First-principles data

[r2SCAN meta-GGA] CaCoLa₃ (space group Pm-3m): net spin moment = 0.00 μB per atom
[r²SCAN + spin-orbit coupling] SrTe₂ (space group Pnma): r2SCAN+SOC band gap = 0.61 eV